Simulation summary

| Formula | Symmetry | System | Theory | Computed energy gap [eV] |
|---|---|---|---|---|
| Ge2NiPdPt2 | P3m1 | under 4.5 GPa pressure | HSE06 hybrid DFT | 0.00 |
| Al2CoY | Cmcm | - | PBEsol+DMFT | 0.00 |
| ClCsF | I4/mmm | - | HSE06 hybrid DFT | 4.79 |
| COS | R3m | under 6 GPa pressure | DD-r²SCANH | 6.70 |